DFT-r2SCAN gives Ga2BiSb2 (gallium bismuth antimonide) in P3m1 a formation energy of -0.16 eV per atom. DFT-r2SCAN predicts that Mg13S6Se7 in R-3 has a formation energy of -1.55 eV per atom. DFT-PBEsol gives Ca3AuN in Pm-3m a formation energy of -0.78 eV per atom. DFT-r2SCAN gives RaCu intermetallic in P63/mmc a formation energy of 0.03 eV per atom. r2SCAN+U predicts that Mg3WO6 in P21/c has a formation energy of -2.72 eV per atom. DFT-r2SCAN gives Al2Ca3S12Si3 in Ia-3d a formation energy of -1.34 eV per atom. DFT-HSE06 predicts that TeO2 (tellurium dioxide) in I41md has a formation energy of -0.89 eV per atom. Measurements on TeO2 (P41212) find a formation enthalpy of -77.1 kcal/mol (298 K). DFT-HSE06 gives CuAu-ordered AlAs2Ga a formation energy of -0.53 eV per atom. DFT-r2SCAN predicts that NbV2Si (niobium vanadium silicide) in P42/mmc has a formation energy of -0.40 eV per atom. r2SCAN+D4 gives LuHfIr6Te4 (lutetium hafnium iridium telluride) in P-3m1 a formation energy of -0.07 eV per atom. r2SCAN+rVV10 predicts that LiCuIn2Te4 (lithium copper indium telluride) in I-42m has a formation energy of -0.53 eV per atom. DFT-r2SCAN gives La2Sc2O5 (lanthanum scandium oxide) in Imma a formation energy of -3.46 eV per atom. DFT-HSE06 gives Ca2CdAs2 (calcium cadmium arsenide) in Pnma a formation energy of -1.03 eV per atom. DFT-r2SCAN gives B2C2Hf2Zr in R3m a formation energy of -1.03 eV per atom. HSE06+D3 gives CdGeS2 in R-3m a formation energy of -0.43 eV per atom. DFT-r2SCAN predicts that Cs2HfO3 (cesium hafnium oxide) in Cmcm has a formation energy of -2.70 eV per atom. DFT-r2SCAN gives Ta2Nb4InSb in Pmmm a formation energy of -0.15 eV per atom. r2SCAN+rVV10 gives CsKPdP2 (cesium potassium palladium phosphide) in Cmcm a formation energy of -0.67 eV per atom. DFT-r2SCAN predicts that β-potassium silanide in Pnma has a formation energy of -0.19 eV per atom. DFT-PBEsol gives ThHfN2 (thorium hafnium nitride) in R-3m a formation energy of -1.77 eV per atom. DFT-r2SCAN predicts that perovskite-type rubidium niobate in Amm2 has a formation energy of -2.70 eV per atom. DFT-r2SCAN predicts that calcium ferrite-type strontium scandate has a formation energy of -3.65 eV per atom. r2SCAN+rVV10 predicts that Ca2Cu2I5O in C2/m has a formation energy of -1.19 eV per atom. DFT-HSE06 gives ZnPt2S3 in I-4m2 a formation energy of -0.68 eV per atom.